When Ca3Pd (Pnma) (r2SCAN structure, axes c < a < b) is calculated with r2SCAN + SOC + Boltzmann transport with a constant mean free path (remark: the same calculation in r2SCAN missed its lab check; the mean Hall coefficient's sign depends on the scattering that is assumed), the ordinary weak-field Hall coefficient at 295 K (negative if electron-like) (field along a) is 1.29 ×10⁻¹⁰ m³/C, the ordinary weak-field Hall coefficient at 295 K (negative if electron-like) (field along b) is 1.37 ×10⁻¹⁰ m³/C, the ordinary weak-field Hall coefficient at 295 K (negative if electron-like) (field along c) is 5.82 ×10⁻¹⁰ m³/C and the ordinary weak-field Hall coefficient at 295 K (negative if electron-like) (averaged over directions) is 2.83 ×10⁻¹⁰ m³/C. When SiH4 adsorbed on Si$_{0.5}$Ge$_{0.5}$(100)-(2×1):H (1 H per dimer atom) (1.22 nm² cell, gas at 10 Pa) is calculated with transition-state theory on rev-vdW-DF2//r2SCAN+rVV10 (remark: not checked against measurements; one random arrangement of the alloy), the log10 of the equilibrium fractional coverage by the intact molecule, ignoring reactions (250 °C) is -8.3. When the perovskite compound SmAlO$_{3}$ (stress-free, space group Pnma, pseudocubic axes a ≤ b ≤ c, single domain at 0 K and fixed strain) is calculated with GGA-PBEsol (remark: not checked against measurements), the permittivity between fields of ±1 MV/cm (along c) is 19.6, the polarization induced by 1 MV/cm (along c) is 1.64 μC/cm² and the energy density stored at 1 MV/cm (along c) is 0.82 J/cm³. When a PKA on the Si sublattice of hexagonal silicon carbide (SiC) (P6$_{3}$mc, #186) (4H polytype, on one of the polytype's inequivalent sites, bonded to 4 C, 192-atom cell at 0 K, kicked along [0 1 -1 0.21], 68° from pointing at a bonded neighbour, on a line that passes 1.7 Å from the Si atom 2.6 Å ahead, one trajectory after a recoil of 24.8 eV) is calculated with r2SCAN molecular dynamics, the distance of the struck atom from its site (at 3.45 fs) is 0.44 Å, the distance of the struck atom from its site (at 5.18 fs) is 0.66 Å, the distance of the struck atom from its site (at 7.87 fs) is 0.98 Å, the distance of the struck atom from its site (at 11.68 fs) is 1.39 Å, the distance of the struck atom from its site (at 17.04 fs) is 1.87 Å and the distance of the struck atom from its site (at 25.5 fs) is 2.40 Å. We ran LAK on r2SCAN geometries on an O atom (of a hydroxyl; neighbours In at 2.24 Å (which has 6 O), In at 2.28 Å (6 O), In at 2.36 Å (6 O); H at 0.974 Å; 0.97 Å from the defect) at interstitial H (charge +1; as a hydroxyl; nearest metals In at 2.5 Å, In at 2.6 Å, In at 2.7 Å, In at 2.9 Å and In at 3.1 Å) in a-InGaZnO (In:Ga:Zn = 10:1:1) (remark: such values missed their lab check; a learned potential made the glass; includes a lasting rearrangement of the glass) and found that its quadrupole coupling C_Q of ¹⁷O is -6.21 MHz and its field-gradient asymmetry η is 0.49. We ran r2SCAN+rVV10//rev-vdW-DF2 on an adlayer of chd on Ru/Si-terminated CsCl-type RuSi(110) (0.97 nm² cell, chd: 1,3-cyclohexadiene) (remark: not checked against measurements) and found that its mean adsorption energy per adsorbate (negative if bound) (1.0 per nm²) is -1.67 eV, its mean adsorption energy per adsorbate (negative if bound) (2.1 per nm²) is -1.51 eV and its mean adsorption energy per adsorbate (negative if bound) (3.1 per nm²) is -0.97 eV. We ran a mean-field microkinetic model on optB88-vdW//rev-vdW-DF2 (worse than guessing on published processes) on TiSi-on-TiSi(210) thermal ALD (Si-terminated surface, b < c < a) with TiCl$_{4}$ in the first half-cycle and SiH$_{2}$Cl$_{2}$ in the second (doses: 10 Pa for 2 s then 100 Pa for 10 s, with 5 s purges) (remark: this model missed its lab check; no growth of TiSi; that may be false, as this functional puts deposition too far uphill) and found that its net Si growth per cycle (100 °C) is 0.00 atoms/nm², its net Ti growth per cycle (100 °C) is 0.00 atoms/nm², its net Si growth per cycle (200 °C) is 0.00 atoms/nm², its net Ti growth per cycle (200 °C) is 0.00 atoms/nm², its net Si growth per cycle (300 °C) is 0.00 atoms/nm² and its net Ti growth per cycle (300 °C) is 0.00 atoms/nm². When an In atom (bonded to 5 O; 3.99 Å from the defect) at interstitial H (charge -1; as H on metal; nearest metals In at 1.8 Å, Zn at 2.0 Å, Zn at 2.5 Å, Ga at 3.2 Å and Zn at 3.2 Å) in amorphous phase of InGaZnO$_{4}$ (270 K/ps quench) is calculated with r²SCAN (remark: such values missed their lab check, which had only other elements; a learned potential made the glass; usually not the lowest form at this charge; includes a lasting rearrangement of the glass), the quadrupole coupling C_Q of ¹¹⁵In is -125 MHz and the field-gradient asymmetry η is 0.83. When the gas-phase dissociative electron attachment e⁻ + GeMe3I → GeMe2I⁻ + CH3 is calculated with ωB97M-V//ωB97X-D3(BJ) (remark: not checked against measurements), the thermochemical threshold energy at 0 K is 1.08 eV. We ran HSE06-D3(BJ)//r2SCAN+rVV10 on the reaction Co(acac)* + Cl* → Co vacancy + CoCl(acac)(g) at a top Co atom (originally bonded to 5 Cl) on CoCl2(10-14) (1.49 nm² cell) (remark: not checked against measurements) and found that its desorption energy of the etch product is 2.40 eV. When the band of the Si-N stretch of NH2 bonded to Si (mixed with the motion of the slab's own bonds; 3 modes per cell) at the reacting site before the step N-H* + Hf(NEtMe)4 → N-Hf(NEtMe)3* + HNEtMe on β-Si$_{3}$N$_{4}$(0001) with NH$_{2}$ and NH coverages of 6.0 and 6.0 nm⁻² (1.5 nm² cell) is calculated with GGA-PBEsol (remark: such values missed their lab check in r2SCAN+rVV10), the harmonic wavenumber (intensity-weighted mean) is 823 cm-1. We ran HSE06 ΔSCF on r2SCAN+rVV10 geometries on a C atom (bonded to 3 H and C; C-C 1.51 Å) of intact adsorbed AlMe2(OiPr) on amorphous SiO$_{2}$ bearing 4.1 silicon-bound CH$_{3}$ groups per square nanometer (coverage 0.69 per nm²) (remark: not checked against measurements; one small patch, and a learned potential made the glass) and found that its core-level C 1s binding-energy shift (relative to C bonded to 3 H and C in gaseous AlMe2(OiPr)) is -0.11 eV. We ran r2SCAN + transition-state theory with a kT/h prefactor on a Si dangling bond (backed by three Si, a model of the Pb1 centre) near the interface of Si(001)/Si$_{4}$O$_{5}$N$_{2}$ interface (1.0 Å into the Si from interface 2, total charge 0, reaction: Si-H + H2O → Si-OH + H2) (remark: one path at one site in one model; the bonds that change differ from those named; the products have a lower arrangement; not checked against measurements) and found that its log10 of the zero-point-corrected reverse rate per second (at 125 °C) is -5.1 and its log10 of the zero-point-corrected reverse rate per second (at 400 °C) is 2.5. We ran r2SCAN on r2SCAN+rVV10 geometries on the reaction Si-O + NH3 → Si-NH2 + H-O of one molecule with one Si-O bond in a-Si$_{2}$N$_{2}$O (at one 1.63 Å bond picked for a low transition state, with the attacked Si bonded to 3 O and 1 N, and the leaving O to 2 Si at an angle of 120° to the bond) (remark: not checked against measurements; a learned potential made the glass) and found that its energy of the molecule beside the bond before it reacts (relative to the free gas and the empty glass) is -0.71 eV. When perovskite CaTiO3 ((111) film at +2% biaxial strain, space group Pc, pseudocubic axes a ≤ b ≤ c) is calculated with GGA-PBEsol (remark: the same calculation in r2SCAN+rVV10 missed its lab check; the cell is polar, so this may be a frozen ferroelectric's response; r2SCAN+rVV10 missed a lab check of how strain shifts anatase's soft mode), the soft-mode frequency along a is 75 cm-1, the soft-mode frequency along b is 75 cm-1, the soft-mode frequency along c is 118 cm-1, the soft-mode share of the ionic permittivity along a is 0.34, the soft-mode share of the ionic permittivity along b is 0.34 and the soft-mode share of the ionic permittivity along c is 0.25. When WOF$_{4}$* dissociation to WF$_{4}$* + O* at the (110) surface of tungsten is calculated with r2SCAN+rVV10//rev-vdW-DF2 (remark: this method puts whole depositions too far uphill), the reaction energy (each species adsorbed separately) is -1.10 eV. We ran harmonic transition-state theory on optB88-vdW//rev-vdW-DF2 on the reaction SiH2Br2* → SiHBr2* + H* on Si/Ti-terminated C54-TiSi2(131) (axes a < b < c) (remark: the same calculation in rev-vdW-DF2 missed its lab check on barriers; an adsorbate has partly split; the barrier may be too low, as DFT didn't follow the whole path; it probably has a faster way to split) and found that its log10 of the forward rate constant in s⁻¹ (200 °C) is 9.5, its log10 of the forward rate constant in s⁻¹ (300 °C) is 10.2 and its log10 of the forward rate constant in s⁻¹ (400 °C) is 10.7. When an O atom (bonded to 4 In; 2.87 Å from the defect) at an O vacancy holding one H (charge +1; as H on metal; the missing O was bonded to 4 In; nearest metals In at 2.1 Å, In at 2.1 Å, In at 2.4 Å, In at 2.5 Å and In at 3.6 Å) in indium zinc oxide (amorphous, 1 In per 1 Zn) is calculated with r²SCAN (remark: such values missed their lab check; a learned potential made the glass), the quadrupole coupling C_Q of ¹⁷O is 3.35 MHz and the field-gradient asymmetry η is 0.18. We ran detailed balance with unit sticking on r2SCAN+rVV10//rev-vdW-DF2 on Al(N(CH3)2)2Cl adsorbed on Al/Ir-terminated IrAl(110) (remark: the same calculation in rev-vdW-DF2 missed its lab check on binding energies) and found that its log10 of the desorption rate constant in s⁻¹ (200 °C) is -13.2, its log10 of the desorption rate constant in s⁻¹ (300 °C) is -7.4 and its log10 of the desorption rate constant in s⁻¹ (400 °C) is -3.4. We ran r2SCAN+rVV10//rev-vdW-DF2 on the reaction Ta(N(CH3)2)2N* + H* → Ta(N(CH3)2)N* + HN(CH3)2* on N-terminated ε-TaN(10-11) (remark: this method puts whole depositions too far uphill) and found that its reaction energy (each species adsorbed separately) is 1.36 eV. We ran CCSD(T)//ωB97X-D3(BJ) on the reaction PF$_{2}$Cl(g) + e⁻ → PF$_{2}$⁻(g) + Cl(g) (remark: not checked against measurements) and found that its thermochemical threshold energy at 0 K is 2.92 eV. We ran rev-vdW-DF2 on SiHBr$_{3}$(ads) → SiHBr$_{2}$(ads) + Br(ads) on Si-terminated Mo$_{3}$Si(110) (remark: it probably has a faster way to split; DFT didn't follow the whole path) and found that its Br-Si distance in the transition state (breaking bond) is 2.21 Å, its magnitude of the transition state's imaginary frequency (rigid slab) is 34 cm-1, its net Bader charge on the adsorbate in the transition state is -0.08 e and its zero-point correction to the forward barrier is -0.03 eV. We ran r2SCAN ΔSCF on r2SCAN+rVV10 geometries on a Cl atom (bonded to Ti, and to Si of the surface; one of 2 alike) of intact adsorbed TiCl4 on bare CoSi2(111), ending in a Si-Co-Si trilayer (coverage 0.91 per nm²) (remark: not checked against measurements; at best metastable, as a reacted form is lower) and found that its core-level Cl 2p3/2 binding-energy shift (relative to Cl bonded to Ti in gaseous TiCl4, after adding the adsorbate-free surface's work function) is -1.98 eV, its initial-state part of the Cl 2p3/2 shift (relative to Cl bonded to Ti in gaseous TiCl4, after adding the adsorbate-free surface's work function) is 0.52 eV and its final-state (screening) part of the Cl 2p3/2 shift (relative to Cl bonded to Ti in gaseous TiCl4, after adding the adsorbate-free surface's work function) is -2.50 eV. When the reaction Hf(NEtMe)4 → HfC12H32N4(H)* (in which the surface's O-H bond parts, with what it took from the surface in brackets; Hf(NEtMe)4 = tetrakis(ethylmethylamido)hafnium) at a full inhibitor layer of butylphosphonic acid (bound by BuPO3H2 + OH* → PC4H10O3* + H2O; 3.3 per nm²), less one molecule per cell, on a-HfO$_{2}$ (6.7 OH/nm²) (1.19 nm² cell) is calculated with optB88-vdW//r2SCAN+rVV10 (remark: not checked against measurements; one patch of a glass that a learned potential made), the reaction energy (from the separated reactants to the adsorbed products) is -2.33 eV.